Calculated properties

| Crystal | Symmetry | Method | Remark | Excess enthalpy over a mechanical mixture of Cmmm SrCu3O4 and Cmmm SrCu3S4 [meV/atom] |
|---|---|---|---|---|
| Cu3SrS2O2 | Amm2, No. 38 | PBEsol | doubtful: the cell and its end members may not have kept one structure | 109.9 |
| SrCu3SO3 | Pm | MACE-MPA-0 (machine-learned potential) | doubtful: the cell and its end members may not have kept one structure | 94.72 |